Calculated properties

HISS run on Y6AlGaN2 (space group Fm-3m) finished: calculated band-gap energy = 0.00 eV
PBEsol run on Be1 Ge1 K2 Te4 (space group I-4), +2% isotropic strain within the (001) plane finished: static dielectric constant = 14.7
PBEsol run on ScYPtGa (space group Amm2) finished: E_f = -0.92 eV atom⁻¹
PBEsol run on Mg3GeO (space group Imma) finished: V/N = 14.9 Å3/atom
WC run on ordered AlP0.25As0.75 (space group R3m), +2% isotropic strain within the (0001) plane finished: V/N = 22.9 Å3/atom
PBEsol run on K5AuO2S (space group P4/mmm) (remark: without LO-TO splitting) finished: highest-frequency Γ mode without LO–TO splitting = 611 cm^-1
r2SCAN run on HfZr3O8 (space group I-42m) finished: crystallographic density Dx = 7.157 g/cm³, average distance from each atom to its closest neighbor = 2.064 Å, a = 5.081 Å, c = 10.43 Å, mean bond length at the Hf site for 4-fold coordination = 2.048 Å, mean bond length at the Zr site for 4-fold coordination = 2.078 Å
PBEsol run on YSbV2O8 (space group P2) finished: CBM effective mass = 2.48 m0